Simulation summary

compound & method & remark & adsorption energy of the last O atoms [eV] & mean O adsorption energy [eV] \\
\hline
oxygen on Re(0001), after 30 L of O2 at 400 K & PET-MAD (a learned potential) & - & -3.50 & -4.44 \\
chemisorbed oxygen on Mo(110) dosed at 450 K with 10 L of O2 & BEEF-vdW (VASP) & - & -3.44 & -3.82 \\
chemisorbed oxygen on Ru(0001) dosed at 350 K with 3 L of O2 & BEEF-vdW (VASP) & - & -2.12 & -2.44 \\
monolayer Pt/Ru(0001) surface with oxygen adsorbed from 300 L of O2 at 600 K & the mean of r2SCAN and BEEF-vdW & - & -0.368 & -0.309 \\
oxygen on Rh(111), after 100 L of O2 at 300 K & PET-MAD (a learned potential) & - & -1.60 & -2.48 \\
monolayer Rh/Ir(111) surface with oxygen adsorbed from 1000 L of O2 at 250 K & PET-MAD (a learned potential) & - & -1.22 & -2.38 \\
monolayer Mo/W(110) surface with oxygen adsorbed from 30 L of O2 at 400 K & BEEF-vdW (VASP) & - & -3.11 & -3.67 \\
chemisorbed oxygen on Zr(0001) dosed at 600 K with 300 L of O2 & PET-MAD (a learned potential) & - & -6.46 & -6.82 \\
oxygen on Al(111), after 10 L of O2 at 450 K & PET-MAD (a learned potential) & - & -5.81 & -5.80 \\
monolayer Pd/Au(111) surface with oxygen adsorbed from 300 L of O2 at 600 K & r2SCAN (VASP) & - & -1.45 & -1.47 \\
oxygen on Pt(111) at +2% strain, after 300 L of O2 at 600 K & the mean of r2SCAN and BEEF-vdW & - & -1.24 & -1.21 \\
chemisorbed oxygen on W(110) dosed at 250 K with 1000 L of O2 & r2SCAN (VASP) & - & -3.52 & -4.00 \\
oxygen on a monolayer of Pd on Ru(0001), after 1 L of O2 at 450 K & PET-MAD (a learned potential) & - & -1.71 & -1.78 \\
chemisorbed oxygen on Co(0001) dosed at 300 K with 3 L of O2 & the mean of r2SCAN and BEEF-vdW & a bulk oxide is more stable & -2.20 & -2.50 \\
chemisorbed oxygen on Nb(110) dosed at 400 K with 30 L of O2 & the mean of r2SCAN and BEEF-vdW & a bulk oxide is more stable & -3.55 & -4.42 \\
chemisorbed oxygen on V(110) dosed at 600 K with 300 L of O2 & PET-MAD (a learned potential) & - & -3.83 & -5.49 \\